monoclinic BaSrCaWO6(11-1) (space group No. 8)
functional: r2SCAN+rVV10
surface energy: 1.22 J/m2

PaSc2Fe (space group Pnma), (010) surface
functional: DFT-r2SCAN
surface energy: 1.38 J/m2